DFT results

Task: estimate the r²SCAN+rVV10 result for Fe adatom on free-standing phosphorene (remark: the same atoms are lower as another defect; not checked against measurements).
Answer: defect formation energy in the neutral charge state, with the Fe chemical potential set by bcc Fe 2.00 eV

Q: What does HSE06 hybrid DFT give for Cr_W with an adjacent Se vacancy in freestanding single-layer 2H-WSe₂ (remark: a hybrid suits the metal reservoir poorly; a lower bound, as the guest's own compounds aren't counted; not checked against measurements)?
A: The formation energy in charge state 0, W-rich conditions, with Cr in equilibrium with bcc Cr is 2.76 eV and the formation energy in charge state 0, Se-rich conditions, with Cr in equilibrium with bcc Cr is 1.78 eV.

Q: What does r²SCAN+rVV10 give for interstitial O inside the layer in free-standing monolayer 2H-MoTe2 (remark: not checked against measurements)?
A: The neutral defect formation energy referenced to O₂ gas is -0.69 eV.

Q: What does r²SCAN+rVV10 give for S-substitutional P in freestanding ML 2H-WS₂ (remark: a lower bound, as the guest's own compounds aren't counted; not checked against measurements)?
A: The ΔH_f of the neutral defect, W-rich, P referenced to black P is 0.88 eV and the ΔH_f of the neutral defect, S-rich, P referenced to black P is 2.15 eV.

Q: What does r²SCAN+rVV10 give for magnesium on the boron site in freestanding monolayer h-BN (remark: depends on the cell's size; a lower bound, as the guest's own compounds aren't counted; not checked against measurements)?
A: The uncharged-defect formation energy (B-rich, μ_Mg from bulk hcp Mg) is 5.71 eV and the uncharged-defect formation energy (N-rich, μ_Mg from bulk hcp Mg) is 3.02 eV.

Q: What does r²SCAN+rVV10 give for Li_ad on free-standing ML InSe (remark: depends on the cell's size; not checked against measurements)?
A: The defect formation energy in the neutral charge state, with the Li chemical potential set by bcc Li is -0.20 eV.

Q: What does rev-vdW-DF2 give for substitutional NH on the S site in a freestanding 2H-MoS₂ monolayer (remark: a lower bound, as the guest's own compounds aren't counted; not checked against measurements)?
A: The formation energy of the neutral defect under Mo-rich conditions, with N from N₂ gas and H from H₂ gas is -1.20 eV and the formation energy of the neutral defect under S-rich conditions, with N from N₂ gas and H from H₂ gas is 0.14 eV.

Task: estimate the HSE06 hybrid DFT result for substitutional W on the Si site in freestanding WSi₂N₄ monolayer (remark: not checked against measurements).
Answer: formation energy when neutral (from bcc W and diamond-structure Si) 5.29 eV

Task: estimate the rev-vdW-DF2 result for O on an outer site of S in free-standing monolayer TiS3 (remark: not checked against measurements).
Answer: neutral formation energy with elemental references O₂ gas and α-sulfur -1.37 eV

Task: estimate the rev-vdW-DF2 result for H adatom on freestanding monolayer 1T-PtS₂ (remark: not checked against measurements).
Answer: neutral defect formation energy referenced to H₂ gas 0.83 eV

Task: estimate the r²SCAN+rVV10 result for Si on Sn's site in free-standing monolayer 1T-SnSe2 (remark: a lower bound, as the guest's own compounds aren't counted; not checked against measurements).
Answer: neutral defect formation energy (Sn-rich, Si from diamond-structure Si) 0.44 eV and neutral defect formation energy (Se-rich, Si from diamond-structure Si) -0.67 eV

Task: estimate the rev-vdW-DF2 result for Ge_Sn in free-standing puckered monolayer SnSe (remark: a lower bound, as the guest's own compounds aren't counted; not checked against measurements).
Answer: neutral defect formation energy (Sn-rich, Ge from diamond-structure Ge) 0.42 eV and neutral defect formation energy (Se-rich, Ge from diamond-structure Ge) -0.27 eV

Task: estimate the rev-vdW-DF2 result for Se-substitutional C in freestanding ML 2H-MoSe₂ (remark: a lower bound, as the guest's own compounds aren't counted; not checked against measurements).
Answer: charge-neutral formation energy, Mo-rich limit, C from graphite 2.18 eV and charge-neutral formation energy, Se-rich limit, C from graphite 3.10 eV

Q: What does r²SCAN+rVV10 give for Cl_S in free-standing puckered monolayer SnS (remark: depends on the cell's size; a carrier spreads over the cell; not checked against measurements)?
A: The neutral formation energy with elemental references Cl₂ gas and α-sulfur is 0.41 eV.

Task: estimate the HSE06 hybrid DFT result for Sn-substitutional Mg in freestanding ML 1T-SnS₂ (remark: a lower bound, as the guest's own compounds aren't counted; not checked against measurements).
Answer: uncharged-defect formation energy (Sn-rich, μ_Mg from bulk hcp Mg) -0.18 eV and uncharged-defect formation energy (S-rich, μ_Mg from bulk hcp Mg) -1.54 eV

Q: What does rev-vdW-DF2 give for an adatom of Ni on free-standing monolayer GaSe (remark: the same atoms are lower as another defect; not checked against measurements)?
A: The neutral defect formation energy referenced to fcc Ni is 2.13 eV.

Task: estimate the r²SCAN+rVV10 result for substitutional Mg on the Ga site in freestanding GaS monolayer (remark: not checked against measurements).
Answer: formation energy when neutral (from hcp Mg and solid Ga) 0.16 eV

Q: What does rev-vdW-DF2 give for an adatom of H on free-standing monolayer GeSe (puckered) (remark: a carrier spreads over the cell; its spin or shape changed in this method; not checked against measurements)?
A: The neutral defect formation energy referenced to H₂ gas is 0.99 eV.

Task: estimate the r²SCAN+rVV10 result for an adatom of S on the S face on free-standing monolayer WSSe (Janus 2H) (remark: not checked against measurements).
Answer: E_f^0 referenced to α-sulfur 1.19 eV

Task: estimate the rev-vdW-DF2 result for a vacancy of Se in free-standing monolayer MoSSe (Janus 2H) (remark: not checked against measurements).
Answer: neutral-state formation energy with the Se chemical potential set to elemental solid Se 2.37 eV

Task: estimate the r²SCAN+rVV10 result for Al adatom on freestanding monolayer 1T-ZrS₂ (remark: depends on the cell's size; not checked against measurements).
Answer: neutral defect formation energy referenced to fcc Al 1.03 eV

Q: What does r²SCAN+rVV10 give for Pt-substitutional Cu in freestanding ML 1T-PtSe₂ (remark: not checked against measurements)?
A: The formation energy when neutral (from fcc Cu and fcc Pt) is 1.89 eV.

Task: estimate the r²SCAN+rVV10 result for Se-substitutional F in freestanding ML 1T-ZrSe₂ (remark: depends on the cell's size; not checked against measurements).
Answer: neutral-state formation energy with gaseous F₂ and solid selenium as the reference phases -2.55 eV

Task: estimate the r²SCAN+rVV10 result for Hf-substitutional W in freestanding ML 1T-HfS₂ (remark: not checked against measurements).
Answer: formation energy when neutral (from bcc W and hcp Hf) 4.55 eV